First-principles data

[r2SCAN] Ag4InGa3 [Imm2]: DOS(E_F) = 0.33 per eV per atom
[r2SCAN] ScPd₈In₂ intermetallic [No. 12]: principal component of the electric field gradient at the scandium site = -0.18 ×10²¹ V/m², electric field gradient asymmetry η at the scandium nucleus = 0.60, size of the Sc NMR quadrupolar coupling C_Q = 0.938 MHz, highest ν_NQR(Sc) = 0.193 MHz, principal component of the electric field gradient at the indium site = -4.54 ×10²¹ V/m², electric field gradient asymmetry η at the indium nucleus = 0.27
[r2SCAN] ScRuZn₂ intermetallic [No. 139], 99Ru Mössbauer spectrum: Ru IS vs. Ru metal = -0.34 mm/s, eQV_zz(Ru) = -0.80 mm/s, principal component of the electric field gradient at the ruthenium site = -10.3 ×10²¹ V/m², electric field gradient asymmetry η at the ruthenium nucleus = 0.00
[r2SCAN] Y₄Mg₃In intermetallic [No. 166]: C11 = 104 GPa, C12 = 27.7 GPa, C13 = 15.6 GPa, C33 = 117 GPa, C44 = 27.0 GPa, C14 = -17.8 GPa
[r2SCAN] Hf4 N1 S5 [No. 12]: interband ε_2 at 0.5 eV = 12, interband ε_2 at 0.75 eV = 3.6, interband ε_2 at 1 eV = 1.1, interband ε_2 at 1.25 eV = 0.80, interband ε_2 at 1.5 eV = 4.2, interband ε_2 at 2 eV = 20
[r2SCAN] potassium silver aluminum fluoride KAgAlF₆ [No. 5]: conduction-band effective mass along b = 8.6 m₀, electron mass in a direction 8° away from the perpendicular to the b–c plane = 16 m₀
[HSE06] Cs1 Sb1 Se2 [No. 14]: calculated energy gap = 1.92 eV
[r2SCAN+rVV10] Cl2 Cs6 F1 I3 [No. 12]: average volume per atom = 44.6 A^3/atom
[r2SCAN] yttrium manganese germanide YMnGe₃ [No. 194]: net magnetization = 0.60 Bohr magnetons per atom
[r2SCAN] Eu₂PdZn intermetallic [No. 26], 151Eu Mössbauer spectrum: mean isomer shift δ with respect to EuF₃ = -6.1 mm/s
[r2SCAN+rVV10] C₂H₉N₄NaO₃S [No. 2]: H 1s orbital occupancy per atom = 0.5, occupied H 1s band centre relative to the VBM = -6.57 eV, S 3p orbital occupancy per atom = 4.4, occupied S 3p band centre relative to the VBM = -1.31 eV
[r2SCAN] PtRhO2 [R-3m]: average volume per atom = 11.9 A^3/atom
[r2SCAN+rVV10] Cs2 Pb1 Se1 Te1 [No. 11]: ΔE_hull = 28 meV atom⁻¹, atomization energy per atom = 2.99 eV per atom, crystal density = 4.71 g/cm3, DFT+SOC formation energy = -1.000 eV per atom
[r2SCAN] barium copper phosphide Ba₃Cu₄P₄ [No. 164]: absorption cross section per unit volume of a small sphere in water from 400 to 700 nm = 16 μm²/μm³, absorption cross section per unit volume of a small sphere in water from 700 to 1350 nm = 9.0 μm²/μm³
[r2SCAN] Ca3Al2Sn4 [C2/m]: average interband ε₂ between 800 and 2500 nm = 19
[r2SCAN+rVV10] C₇H₁₄BrNO [No. 2]: effective electron mass at 11° to the b* axis = 3.3 m₀, electron effective mass at 10° from [101] = 7.0 m₀, electron effective mass at 15° from [101̄] = 12 m₀